First-principles data

barium gallium tantalum oxide (Ba2GaTaO6) [Fm-3m] by r²SCAN → frequency of the highest polar LO mode 671 cm⁻¹
kukharenkoite-(Ce) (Ba2Ce(CO3)3F) by r2SCAN+U and HSE06 → frequency of the highest polar LO mode 1558 cm⁻¹